Computed values

| crystal | symmetry | system | functional | remark | total spin moment ms of the cell [Bohr magnetons] |
|---|---|---|---|---|---|
| Mg2SiO4 | Cmc21 | W substituting for Si, 1 in 10 | r²SCAN | doubtful: the run may have ended in a false, metastable or unconverged electronic or spin state | 2 |